DFT results

formula & space group & system & functional & remark & result \\
\hline
Pb4ZrTi3O12 & I4mm & at 300 K & r2SCAN meta-GGA & - & lattice thermal conductivity (a) 2.4 W/(m K); lattice thermal conductivity (b) 2.4 W/(m K); lattice thermal conductivity (c) 1.5 W/(m K) \\
BaTaO2N & P4/mmm & - & r2SCAN with spin–orbit coupling & The undoped crystal's own electrons and holes change the coefficient by 10 μV/K or more up to 10¹⁹ per cm³ at 900 K, and the second set's often at heavier doping and lower temperature too. Those values hang on the gap, and on giving electrons and holes the same relaxation time. r2SCAN usually makes a gap too narrow. HSE06 gives these bands a gap of 1.43 eV & undoped conductivity over relaxation time (300 K) 5.2e-06 ×10¹⁸ per Ω m s; undoped conductivity over relaxation time (600 K) 0.0085 ×10¹⁸ per Ω m s; undoped conductivity over relaxation time (900 K) 0.16 ×10¹⁸ per Ω m s \\